DFT results

[r²SCAN] hexagonal Ni3Pd3Si2B (P-62m): net magnetization = 0.00 μB/atom
[r2SCAN+rVV10] monoclinic ReSbTe (C2/m): calculated density = 9.81 g/cm³, E_coh = 4.32 eV atom⁻¹, N(EF) = 0.37 per eV per atom